Simulation summary

| Crystal | Symmetry | Method | Result |
|---|---|---|---|
| NaSbTe2 | Fd-3m | r²SCAN+rVV10 | shear modulus G 21 GPa; elastic modulus 52 GPa |
| LiC6 | P63/mmc | r2SCAN | shear modulus G 125 GPa; elastic modulus 297 GPa |
| (11-20) CsSnH3 surface | R3m | r²SCAN+rVV10 | VBM depth below vacuum 4.30 eV |
| BeGeP2 | Pmc2_1 | r2SCAN | calculated minimum direct band gap 1.23 eV |